Y3Zr9Pt9Au3Sb16 in R3 / r2SCAN / B$_0$: 118 GPa
AlGaO$_3$ in Pnma / r2SCAN / B$_0$: 194 GPa
NaTl-type LiZn in Fd-3m / r2SCAN / B$_0$: 47 GPa
S$_4$SnY$_5$ in I4/m / r2SCAN+rVV10 / B$_0$: 87 GPa
Li$_3$O$_8$Ti$_4$ in P-4m2 / r2SCAN / B$_0$: 169 GPa
Fe$_2$Se$_3$V in P2$_1$/m / r2SCAN+rVV10 / B$_0$: 32 GPa
AlNb$_4$Ti in P4/mmm / LDA / B$_0$: 166 GPa
La$_2$O$_{13}$Ti$_5$ in C2 / r2SCAN / B$_0$: 144 GPa